Mo (110), bare, reaction MoO2Cl2 → MoO2Cl* + Cl* at a full inhibitor layer of diethyl sulfide (bound by Et2S → C2H5S* + C2H5*; 2.6 per nm²), 10 Pa gas pressure, 1.54 nm² cell / transition-state theory on r2SCAN+rVV10 (remark: not checked against measurements; the inhibitors move aside, over an unknown barrier; the product can fall back, so it assumes a further step that takes 1 s; with estimated vibrations) / log10 of the site-normalized net reaction rate in s⁻¹ at 250 °C, with competing channels neglected -5.3 / log10 of the site-normalized net reaction rate in s⁻¹ at 400 °C, with competing channels neglected -4.1 / log10 of the site-normalized net reaction rate in s⁻¹ at 550 °C, with competing channels neglected -3.4
gas-phase dissociative electron attachment e⁻ + IrCp(CO)(SMe2) → Ir(CO)(SMe2)⁻ + Cp / ωB97M-V//ωB97X-D3(BJ) (remark: not checked against measurements) / thermochemical reaction threshold ΔE(0 K) 3.08 eV
polar orthorhombic (Pca21) HfO2 with Ti on 12.5% of the cation sites, stress-free, one quasi-random Hf28Ti4O64 cell, single domain, axis 1 the long one and 3 along the polarization as counted from fluorite / r2SCAN+rVV10 (remark: not checked against measurements; functionals disagree widely) / 33 component of the piezoelectric strain tensor d -2.6 pm/V / thin-film piezoelectric coefficient d33,f along c, substrate-clamped -4.80 pm/V
Cu (111), bare, reaction Hf(NEtMe)4 → Hf(NEtMe)3* + NEtMe* (Hf(NEtMe)4 = tetrakis(ethylmethylamido)hafnium), supercell area of 1.48 nm² / RPBE//r2SCAN+rVV10 (remark: r2SCAN+rVV10 missed its lab check on barriers) / energy barrier with respect to the adsorbed state 0.73 eV / transition-state energy referenced to the reactants at infinite separation 2.34 eV
Si52N56H16 supercell representing Si-rich amorphous SiN:H with 13 at% H, reaction Si-H + H2O → Si-OH + H2 of one molecule with one Si-H bond, at one 1.49 Å bond picked for a low transition state and for a low product, with the attacked Si bonded to 2 H and 2 N, and the leaving H to 1 Si, at the transition state / r2SCAN+rVV10 (remark: the glass is a bond-switching model) / net Bader charge of the silicon atom under attack 2.99 e / QTAIM charge of the leaving H atom -0.56 e / atoms-in-molecules (AIM) net charge of the molecule's oxygen -1.46 e / Bader charge q(H) of the transferred atom 0.56 e
one Mo atom adsorbed on the Ru(0001) slab with an applied equibiaxial tensile strain of 3% / RPBE (remark: the same calculation in r2SCAN+rVV10 missed its lab check on metal adatoms) / adatom adsorption energy E_ads (gas-phase atom as zero, negative if bound) -4.989 eV
amorphous In-Ga-Zn oxide (In:Ga:Zn = 4:1:1), Zn atom (neighbours O at 1.89, 1.99 and 2.11 Å; H at 1.66 Å; nearest metal Ga at 2.74 Å; 1.66 Å from the defect) at interstitial H (charge -1; as H on metal; nearest metals Zn at 1.7 Å, In at 2.1 Å, Ga at 2.2 Å, In at 3.2 Å and In at 3.7 Å) / r2SCAN ΔSCF (remark: not checked against measurements; a learned potential made the glass; usually not the lowest form at this charge; includes a lasting rearrangement of the glass; without the cell's charged background, about 0.2 eV higher per unit of positive charge) / ΔBE(Zn 2p) relative to the Zn mean in the defect-free film 0.13 eV
β-Si3N4 (P63/m), C dopant on a N site complexed with an O dopant on a N site, lowest-energy configuration for each charge state / r2SCAN (remark: not checked against measurements) / lowest principal elastic dipole moment at charge 0 (positive sign: defect expands the lattice) -1.7 eV / P2 (q = 0), elastic dipole tensor eigenvalue with P1 ≤ P2 ≤ P3 (positive for expansion) 5.6 eV / largest principal value of the elastic dipole tensor in charge state 0 (positive for lattice expansion) 6.4 eV
atomic H adsorbed on Ge(100)-(2×1), with one H on each dimer atom, coverage of 0.78 nm⁻² / r2SCAN+rVV10 (remark: not checked against measurements; at best metastable, as a reacted form is lower in r2SCAN+rVV10; a bond of the surface opens) / adsorbate binding energy Eb (more negative = stronger binding) -1.35 eV / adsorption energy referenced to half a gas-phase H2 molecule 0.99 eV
BN (F-43m), interstitial As, charge -1, no free-carrier scattering, 1e20 defects/cm³ / HSE06 (partly with r2SCAN force constants) + T-matrix and Boltzmann transport (remark: the same calculation in r2SCAN missed its lab check on dopants that give free carriers; the defect's scattering is probably a little low; from a small supercell, whose images affect the defect strongly) / relative decrease in lattice thermal conductivity κL at room temperature 70 % / 1/κ_defective − 1/κ_pristine at room temperature 2.6 m K/kW
gaseous GeMe3(OPh)⁻, doublet, anion of: trimethyl(phenoxy)germane / ωB97X-D3(BJ) (remark: the ion is at best metastable) / charge on the Ge atom from Hirshfeld population analysis (HPA) 0.26 e / lowest sum of Hirshfeld atomic charges over one CH3 ligand -0.23 e / q_max (Hirshfeld, single CH3 ligand) -0.17 e / Hirshfeld charge on the phenoxo ligand -0.68 e / Hirshfeld spin on Ge 0.58 / minimum Hirshfeld spin population on a single methyl ligand 0.04
Ti on the Ni site at the (110) twin boundary in MnP-type NiSi, 0.68 nm² per solute atom / PBEsol (remark: not checked against measurements; the fracture surfaces are metastable) / effect of solute on work of separation, per solute atom, Rice-Wang (positive = cohesion-enhancing, negative = embrittling), ground-state solute site on either fracture surface -0.69 eV
alpha-quartz SiO2 (P3221), Hf dopant on a Si site complexed with a H interstitial, charge -1, atom: O with 1 Si at 1.63 Å and 1 Hf at 1.99 Å, 2.0 Å from the defect / HSE06 ΔSCF on r2SCAN geometries (remark: such values missed their lab check) / O 1s binding energy shift with respect to the pristine bulk -3.10 eV
CH3NH* → CH2NH* + H* on Si-terminated TiSi(210) (b < c < a) / r2SCAN+rVV10//rev-vdW-DF2 (remark: not checked against measurements) / reaction energy E_rxn, non-interacting separate adsorbates 0.40 eV
hydroxylated bixbyite Y2O3(111) (3.1 bridging OH nm⁻²), reaction O-H* + MoO2Cl2 → O-MoO2Cl* + HCl (first ligand exchange), surface supercell of 1.94 nm² / r2SCAN+rVV10 / difference in zero-point energy between the transition state and the adsorbed state -0.08 eV / zero-point vibrational energy (ZPVE) correction to the TS energy, relative to the separated reactants -0.04 eV / zero-point vibrational energy (ZPVE) correction to the adsorption energy of the reactant before it reacts 0.04 eV / zero-point vibrational energy (ZPVE) correction to the reaction energy between separated reactants and separated products -0.08 eV
gas-phase dissociative electron attachment e⁻ + MoOCl(OiPr) → MoO(OiPr) + Cl⁻ / ωB97M-V//ωB97X-D3(BJ) (remark: not checked against measurements) / thermochemical reaction threshold ΔE(0 K) 0.79 eV
gas-phase reaction Ga(NHtBu)3 → Ga(NH2)(NHtBu)2 + Me2C=CH2 / ωB97M-V//PBE0-D3(BJ) (remark: not checked against measurements) / ΔH^‡(298 K), single step 270.7 kJ/mol / GTS − G_reactants at 298 K and 1 bar, single step 271 kJ/mol / GTS − G_reactants at 500 K and 1 bar, single step 272 kJ/mol / GTS − G_reactants at 700 K and 1 bar, single step 273 kJ/mol
gas-phase adduct of RhCl(PF3) with HCl preceding oxidative addition to form RhHCl2(PF3), triplet multiplicity / PW6B95-D3(BJ)//ωB97X-D3(BJ) (remark: not checked against measurements) / H − H(separated reactants) at 298 K -43.1 kJ/mol
Ta(NH3)F5 adsorbed on N-terminated ε-TaN(10-11) / rev-vdW-DF2 (remark: some starts fell apart, so it may be short-lived) / shortest Ta–N bond length between adsorbate and surface 2.20 Å / minimum Ta(ads)-Ta(surf) bond distance 2.94 Å / shortest F–Ta bond length between adsorbate and surface 1.98 Å / maximum Ta-F bond length within the adsorbate 2.39 Å / Ta–N bond length in the adsorbate 2.27 Å
rutile TiO2 with 1 Sn for Ti in 8 formula units, (001) film at -2% biaxial strain, space group Immm, the ideal rutile cell's axes a ≤ b, single domain at 0 K and fixed strain / LDA (remark: the same calculation in r2SCAN+rVV10 missed its lab check; functionals give different space groups; undoped rutile TiO2 comes out much too soft) / out-of-plane dielectric constant between fields of ±1 MV/cm 140 / out-of-plane polarization change ΔP⊥ under an applied field of 1 MV/cm 12.33 μC cm⁻² / dielectric energy storage density under a field of 1 MV/cm perpendicular to the film 5.80 J/cm³
F2 on the bare TiN(100) surface, coverage 0.86 per nm², reacted: split into 2 × F (on Ti), 1 F-F bond opened / rev-vdW-DF2 (remark: the same calculation in r2SCAN+rVV10 missed its lab check) / energy of reactive adsorption from the gas phase, negative for exothermic adsorption -8.55 eV
pair of neutral Sn and Pb atoms in vacuum, lowest state found, referenced to the free atoms / scalar-relativistic ωB97M-V (remark: not checked against measurements; lacks spin-orbit coupling, which matters here) / pair potential V(r) at r = 2 Å 3.365 eV / pair potential V(r) at r = 2.2 Å 0.193 eV / pair potential V(r) at r = 2.4 Å -1.266 eV
single Si vacancy on NbSi2(11-20) (C40 structure, Nb/Si termination), lowest-energy termination, no surface reconstruction / PBEsol (remark: the same calculation in r2SCAN missed its lab check on pure metals' adatoms; its lowest form is Si vacancy plus Si on Nb's site plus Nb on Si's site; a lower path may exist; this ideal face wouldn't be stable in equilibrium) / energy barrier to migration at right angles to [001] 1.38 eV / effective diffusion barrier across [001], formation energy plus migration barrier, stoichiometric crystal at 300 °C 2.77 eV / transition-state energy above the lowest-lying metastable state on the migration path across [001] 1.24 eV
gaseous Mn(allyl), name: (allyl)manganese / ωB97M-V//ωB97X-D3(BJ) (remark: not checked against measurements) / ionisation energy (vertical) 6.81 eV / adiabatic ionization energy (AIE) 6.63 eV / vertical electron affinity 0.76 eV / adiabatic electron affinity (AEA) 0.84 eV / vertical photodetachment energy of the anion 1.29 eV